Computed values

formula, symmetry, functional, energy offset between the first and second valence bands [eV]
Tl₃K₂Br₅, #12, r2SCAN+rVV10, 0.03
In₂S₃ (indium(III) sulfide), #11, r²SCAN, 0.00
C10H11NOS, P-1, r2SCAN+rVV10, 0.12
C12H14N2OS, P-1, r2SCAN+rVV10, 0.14